DFT results

Within r2SCAN+rVV10, a neutral Te vacancy in KBa6SrBi3Te3 [R3] is found to have a change in net magnetic moment per vacancy of 0.00 μ_B.
The point defect V$_\text{O}^{0}$ in CaLi$_2$O$_4$Ti [I-42m] was studied in r2SCAN+U, where its change in net magnetic moment per vacancy equals 0.00 μ_B.